DFT results

Compound  Space group  System  Functional  Remark  Result
cadmium zinc gallium oxide CdZnGa4O8  F-43m, no. 216  (110) plane strained biaxially by -3.6%  DFT (PBEsol)  -  cell volume per atom 11 Å3/atom
MnFe3  Pm-3m  -  DFT-LDA  doubtful  total magnetic moment per atom 0.7 μ_B/atom